First-principles data

Q: What does r2SCAN meta-GGA give for a neutral Se vacancy in CuPdSe4 [P2/c] (Se-rich)?
A: The ΔEf is 1.2 eV.

Task: estimate the r2SCAN meta-GGA result for the (0 2 1) face of orthorhombic WMo [Cmmm, #65].
Answer: surface formation energy 3.7 J m-2

Q: What does the study of adsorption in BEEF-vdW (on RPBE's structures) give for the (121) surface of NbNi4 [I4/m] (slab: large)?
A: The BEEF-vdW error estimate for E_ads(H) is 0.07 eV, the BEEF-vdW error estimate for E_ads(S) is 0.20 eV and the Bayesian error estimate (BEEF-vdW) for the difference in hydrogen and sulfur adsorption energies is 0.16 eV.

Q: What does r2SCAN meta-GGA give for the (130) surface of Sc3IrO [Cmcm]?
A: The surface formation energy is 1.3 J m-2.

Task: estimate the r2SCAN meta-GGA result for orthorhombic La₃Pd₄P₄ [Immm, #71].
Answer: bulk modulus 116 GPa

Task: estimate the r2SCAN meta-GGA result for orthorhombic Mg₅ZnN₄ [Pmmn, #59].
Answer: enthalpy of formation -0.7 eV/atom

Q: What does RPBE give for γ′-Cu₃Al?
A: The RPBE adsorption energy of O relative to that of OH is 0.22 eV.

Q: What does r2SCAN meta-GGA give for monoclinic U₃Ni₂Si₇ [Pm, #6]?
A: The ρ_calc is 8.51 g/cm^3, the energy above the convex hull of competing phases is 39 meV/atom, the energy of cohesion is 5.37 eV/atom and the DOS(EF) is 0.46 per eV per atom.